Computed values

formula; symmetry; system; theory; result
CoU2O6; P321; -; r2SCAN+U; atomic volume 13 Å³/atom
monoclinic NiSn3S6; C2/m; -; r2SCAN; atomic volume 23 Å³/atom
SmZnPO; R-3m; -; r2SCAN; formation enthalpy -2.1 eV per atom
tetragonal KCdSb; P4/nmm; -; r2SCAN; "ρ 4.70 g/cm^3; formation energy with respect to competing phases -78 meV atom⁻¹; cohesive energy 2.02 eV per atom"
BaNdCr2O6; P4/mmm; -; PBE; formation enthalpy -2.5 eV per atom
tetragonal Na2MgC4; P-4m2; -; r2SCAN; formation enthalpy 0.2 eV per atom
hexagonal CsNbMo2S6; P-62m; -; r2SCAN+rVV10; formation enthalpy -1.3 eV per atom
rhombohedral RbEuV2O7; R3; -; r2SCAN; formation enthalpy -2.7 eV per atom
Ba2CrRuO6; P63mc; transition: Curie; PBE linear response; "θ_CW (linear response) -1059 K; spin-wave bandwidth (linear response) 293 meV"
monoclinic Rb2Ac2SeS3; Pm; -; G0W0 with the Bethe-Salpeter equation (from r2SCAN); "calculated E_g^opt (G0W0+BSE) 3.90 eV; lowest direct exciton energy (G0W0+BSE) 3.90 eV; calculated binding energy of the exciton associated with the optical gap 0.41 eV"
BeB2O4; Cc; -; r2SCAN; "shear modulus 175 GPa; elastic modulus (E) 424 GPa"
hexagonal V2ZnB2; P-6m2; -; PBE; atomic volume 11 Å³/atom